DFT results

monoclinic zirconium dioxide (P2_1/c), substitutional barium impurity at the zirconium site (Ba(Zr)), charge -1, spin 1/2, about C1 symmetry, nucleus: Zr with 7 O at 2.01 to 2.74 Å, 2.74 Å from the atom with the most spin
functional: PBEsol on HSE06 geometries
remark: this charge is never the stable one
⁹¹Zr quadrupole coupling constant CQ: 29.8 MHz
∫(ρ↑ − ρ↓) dV over the atom's Voronoi cell: -0.007 electrons